DFT-PBEsol gives In5AlAs2Sb4 [P3m1] a heat of formation of -0.1 eV atom⁻¹.

DFT-PBEsol gives AlGaS2Te [Cc] a heat of formation of -0.7 eV atom⁻¹.

SCAN predicts that Li2TiF6 [P-31m] has a heat of formation of -3.5 eV atom⁻¹.

DFT-r2SCAN predicts that LaGaSe2 [Pmc21] has a heat of formation of -1.6 eV atom⁻¹.

DFT-PBEsol gives GaAl3B2Sb6 [P3m1] a heat of formation of 0.2 eV atom⁻¹.

DFT-r2SCAN predicts that CaZnTe2 [P-31m] has a heat of formation of -1.0 eV atom⁻¹.

DFT (LDA) gives Mg2Zn4TeSSe4 [C2/m] a heat of formation of -0.6 eV atom⁻¹.

r²SCAN+SOC predicts that Mg2ZrN2 [P-3m1] has a heat of formation of -1.2 eV atom⁻¹.

DFT-PBEsol gives SrCa3S4 [P4/mmm] a heat of formation of -2.2 eV atom⁻¹.

LAK gives CsRbH2Cl4 [I422] a heat of formation of -1.5 eV atom⁻¹.

rSCAN predicts that LuRhH6 [R-3m] (remark: doubtful: it includes the strain energy of another functional's geometry) has a heat of formation of -0.4 eV atom⁻¹.

DFT-PBEsol predicts that InGaSbP [P4/nmm] has a heat of formation of 0.0 eV atom⁻¹.

TM predicts that La2Co2AlSi [P4mm] has a heat of formation of -0.5 eV atom⁻¹.

DFT-PBEsol predicts that VNi2Si2 [I4/mmm] has a heat of formation of -0.5 eV atom⁻¹.

DFT-r2SCAN predicts that BiSeO [I4/mmm] has a heat of formation of -0.8 eV atom⁻¹.

DFT-PBEsol predicts that Zr2VAuN [P4/mmm] has a heat of formation of -1.0 eV atom⁻¹.

SCAN+rVV10 gives WCo3In2 [P4/mmm] a heat of formation of 0.2 eV atom⁻¹.

optB88-vdW gives Ag2LiAsTeSe3 [P1] (remark: doubtful: it includes the strain energy of another functional's geometry) a heat of formation of -0.2 eV atom⁻¹.

DFT-PBEsol predicts that BaMg3O4 [Pm-3m] has a heat of formation of -2.1 eV atom⁻¹.

RPA@r²SCAN predicts that K2SnH6 [Fm-3m] has a heat of formation of 0.0 eV atom⁻¹.

LAK predicts that ZrNiCuSi2 [I-4m2] (remark: doubtful: it includes the strain energy of another functional's geometry) has a heat of formation of -0.6 eV atom⁻¹.

DFT-PBEsol predicts that Ga2AlN3 [P31m] has a heat of formation of -0.9 eV atom⁻¹.

SG4 gives Cd3Hg2S4Se [R3m] a heat of formation of -0.4 eV atom⁻¹.

MACE-MPA-0 (machine-learned potential) gives TaRhCo4 [F-43m] a heat of formation of -0.2 eV atom⁻¹.